Simulation summary

compound & space group & case & theory & calculated bandgap energy [eV] \\
\hline
GdO2 & C2/m & (010) surface plane, 3.9 Å film & HISS & 5.20 \\
PdTl2ClBr3 & Amm2 & (010) surface plane, 10.1 Å film & GGA-PBEsol & 1.00 \\
MnY2AsO8 & I-4m2 & (100) surface plane, 3.5 Å film & r²SCAN & 1.43 \\
indium diiodide & - & slab model of the (001) surface, about 11 Å thick & LDA & 1.65 \\